r²SCAN gives substitutional H on an O site (H_O) in amorphous InGaZnO4 quenched at 270 K/ps (charge -1, with H bonded to Ga at 1.76 Å, In at 2.02 Å, and 2.46 Å from the nearest O) (remark: a learned potential made the glass; this method's wavenumbers just missed their lab check) a highest harmonic wavenumber of H of 1381 cm-1 and a Bader charge of H of -0.50 e.
r²SCAN+rVV10 predicts that an unsupported 5-cation-layer HfO2 (101) slab cleaved from the tetragonal P42/nmc phase (indexed on a 3.6 × 3.6 × 5.2 Å cell, bare) (remark: the same calculation in HSE06 missed its lab check; it may have no barrier to the lower form; only metastable; the k-mesh can miss a band edge) has an ionisation energy (from the bulk band edge, mean of both faces) of 7.68 eV.
rev-vdW-DF2 predicts that cyclo[CH2CH2CH2CH2CH2CH2CH2CH]* → cyclo[CH2CH2CH2CH2CH2CH2CHCH]* + H* on Rh(211) has a C-H distance in the transition state (breaking bond) of 1.41 Å, a magnitude of the transition state's imaginary frequency (rigid slab) of 525 cm-1, a net Bader charge on the adsorbate in the transition state of -0.03 e and a zero-point correction to the forward barrier of -0.14 eV.
r²SCAN-D4//ωB97X-D3(BJ) gives the gas-phase electron-impact dissociative ionization e + SiHFBr → SiFBr⁺ + H + 2e (remark: not checked against measurements) a thermochemical threshold energy at 0 K of 11.70 eV.
rev-vdW-DF2 on r²SCAN+rVV10 geometries gives one He atom in vitreous SiO2 (at one cell's lowest site, centred 3.03 Å from the nearest atom of the undisturbed glass, closest contact He to O 3.04 Å) (remark: not checked against measurements; a learned potential made the glass) a solution energy (from the free gas, negative if bound) of -0.05 eV.
transition-state theory on rev-vdW-DF2//r²SCAN+rVV10 (no better than guessing on published processes) predicts that the initial uptake of tricarbonyl(trimethylenemethane)ruthenium after the inhibitor acetylacetone (enol) (100 Pa; a full layer wherever it stays) on uncovered TiN(100) compared with amorphous SiO2 having an OH density of 4.1 nm⁻² (precursor at 10 Pa) (remark: this method missed its lab check on sticking probabilities; first steps on ideal surfaces, not a film's selectivity; one patch of a glass that a learned potential made; the limits are for a further step that takes 1 s or no time; the reference surface relaxed to a lower form; the slab has a lower form; this approach missed its lab check on selectivity; uptake on TiN(100) may be too low) has a lower limit of log10 of the uptake rate on TiN(100) over that on SiO2 (250 °C) of -29.3, a lower limit of log10 of the uptake rate on TiN(100) over that on SiO2 (350 °C) of -24.7, a upper limit of log10 of the uptake rate on TiN(100) over that on SiO2 (250 °C) of -26.9 and a upper limit of log10 of the uptake rate on TiN(100) over that on SiO2 (350 °C) of -20.7.
r²SCAN gives Ir substituting for Al at the Σ5 (310)[001] symmetric tilt grain boundary in CsCl-type IrAl (substituting for Al 2.0 Å from the boundary plane, one antisite atom per 0.85 nm²) (remark: not checked against measurements) a segregation energy from a substitutional site in bulk IrAl (negative if bound) of -1.23 eV.
GGA-PBEsol gives polar orthorhombic (Pca21) ZrO2 with La on 3.12% of the cation sites and Nb on 3.12% of the cation sites (stress-free, one quasi-random Zr30LaNbO64 cell, single domain, axis 1 the long one and 3 along the polarization as counted from fluorite) (remark: not checked against measurements) an elastic constant C44 of 79 GPa, an elastic constant C55 of 80 GPa and an elastic constant C66 of 115 GPa.
r²SCAN predicts that C_i migration in Ru (space group P6_3/mmc, hexagonal) (at the highest saddle for diffusion in three dimensions, C next to 4 Ru) has a shortest C-Ru distance of 1.83 Å, a distance of C from the nearest ideal Ru site of 1.52 Å and a length of C's hop of 1.64 Å.
r²SCAN+rVV10 gives initially bare Cu(111), after adsorbing 1.5 S per nm² (0.66 nm² cell) (remark: from a provisional projection) a mean ICOHP of the intact back bonds to Cu before the modification (surface Cu bonded to 1 S of the added atoms) of -0.86 eV and a mean ICOHP of the intact back bonds to Cu after the modification (surface Cu bonded to 1 S of the added atoms) of -0.75 eV.
rev-vdW-DF2 gives N2H4* → NH2NH* + H* on Mo(110) precovered with 10.7 O/nm² (1.12 nm² cell) (remark: the layer has a lower arrangement that the search missed; the barrier may be too high, as the path starts above the reactants' lowest state) a N-H distance in the transition state (breaking bond) of 1.32 Å, a magnitude of the transition state's imaginary frequency (rigid slab) of 1245 cm-1, a net Bader charge on the adsorbate in the transition state of -0.08 e and a zero-point correction to the forward barrier of -0.17 eV.
RPBE//r²SCAN+rVV10 predicts that the reaction O-H* + O-MoCl4* → (O)2MoCl3* + HCl (later ligand exchange; following O-H* + MoCl5 → O-MoCl4* + HCl; the grafted Mo is bonded to one O of the surface) on hydroxylated α-Al2O3(0001) with 15.3 bridging OH/nm² (1.37 nm² cell) (remark: r2SCAN+rVV10 missed its lab check on barriers; other bonds change too) has a reverse barrier (from the adsorbed products) of 1.10 eV.